fluorite-type Al$_{2}$Pt, -1% [111] uniaxial strain by WC → average DOS within approximately ±0.2 eV of the Fermi level 0.390 states/eV per atom, avg. Fermi velocity v$_{F}$ 10.02 10⁵ m/s
Zr2MoGe2Si4 (C222) by r²SCAN → average DOS within approximately ±0.2 eV of the Fermi level 0.257 states/eV per atom
intermetallic V$_{2}$Al$_{5}$Fe (Cmmm), at a pressure of 5 GPa by PBEsol+DMFT → calculated band gap E$_{g}$ 0.00 eV
SeTe (C2/m), +1% biaxial strain in the (001) plane by HSE06+D3(BJ) → calculated band gap E$_{g}$ 0.00 eV; vs experiment: unstrained Se0.5Te0.5 (alloy, P3121): optical gap 0.75 eV (approximate, nominal composition, optical absorption)
chalcopyrite InAgSe$_{2}$ by HSE → formation energy from the elements -0.56 eV atom⁻¹; vs experiment: formation enthalpy -241.8 kJ/mol
intermetallic IrCo$_{5}$Ni (Cmmm), (100) in-plane biaxial strain of +1% by GGA-PBEsol → maximum distance from Co to its first-shell neighbors 2.558 Å, strain perpendicular to the (100) plane -1.123 %
HfCu$_{2}$SSe$_{2}$ (C2/m), +2.4% [010] uniaxial strain by MACE-MPA-0 (machine-learned potential) → strain energy E$_{s}$ 2.944 meV/atom, uniaxial normal stress (compression negative) 1.877 GPa
intermetallic Mn$_{4}$Pd$_{4}$Pt$_{5}$ (I4/m) by GGA-PBEsol → V/N 14.4 Å³/atom